First-principles data

| Formula | Space group | Case | Theory | Remark | Result |
|---|---|---|---|---|---|
| Hf₂ZrCN₂ | P3̄m1 | neutral nitrogen vacancy, 24 atoms/cell | DFT-PBEsol | - | D(E) averaged from about 0.4 eV below to about 0.4 eV above EF 0.273 states/eV per atom |
| W3MoO12 | Amm2 | F substituting for O (site 1 of 5), 1 in 24 | DFT-r2SCAN | doubtful: it includes the strain energy of another functional's geometry | energy of substitution -1.14 eV |
| Nb2VN3 | P-6m2 | - | DFT-r2SCAN | - | a 2.893 angstrom; lattice parameter c 16.79 angstrom |
| (110) TiHfCN surface | P4/mmm | film 6.7 angstroms in thickness | DFT-PBE | - | vacuum work function 3.05 eV |